Crystal & Symmetry & System & Functional & Mean outward shift of the defect site's first shell of neighbours [Å] & Largest shift of a host atom [Å] \\
\hline
Mo2 Re1 S8 Ta1 & Pmm2 & neutral S vacancy (VS) (site 2 of 4), 24-atom supercell & r2SCAN+rVV10 & -0.030 & 0.044 \\
C1 Nb1 Ta1 & P3m1 & neutral Nb vacancy (VNb), 27-atom supercell & PBEsol & 0.059 & 0.059 \\
Mo2 S8 V1 W1 & Imm2 & neutral S vacancy (Vac_{S}) (site 2 of 4), 24-atom supercell & PBE+D3(BJ) & 0.070 & 0.163 \\
TaSbV2O10 & P4 & neutral Sb-on-V antisite, 28-atom cell & PBEsol & 0.170 & 0.278 \\